DFT (r2SCAN) run on AlBiO3 [C2/c] finished: conduction-band effective mass = 0.33 m_e
r2SCAN+rVV10 run on AsBr6CsPb [P312] finished: volume per atom = 41 Å³ per atom
DFT (r2SCAN) run on Zr2RhGa3 [Cm] finished: G = 56.5 GPa, tensile modulus = 149 GPa, Poisson's ratio = 0.32, theoretical density = 7.92 g/cm³, B = 134 GPa, universal anisotropy index (5G_V/GR + KV/KR − 6) = 0.27
DFT (r2SCAN) run on Ag2LaSc3 [P4/mmm] finished: CIE 1976 lightness = 80, redness (a*) = 1, b* = 2, chroma C* = 2